RPBE ΔSCF on r2SCAN+rVV10 geometries predicts that a surface Rh atom (bonded to 9 Rh, and to Cl of the adsorbate; level with the adsorbate-free surface's top heavy atom; one of 3 alike) beside the adsorbed product of the step AlCl3 → AlCl2* + Cl* on bare (111)-oriented rhodium surface (surface concentration Γ = 1.01 nm⁻²) (remark: its lab check passed, but had no case like this; the product may have lower forms) has a core-level Rh 3d5/2 binding energy (from the Fermi level, calibrated to one measured line) of 306.89 eV and a core-level Rh 3d5/2 binding-energy shift (relative to the substrate's own line) of -0.33 eV.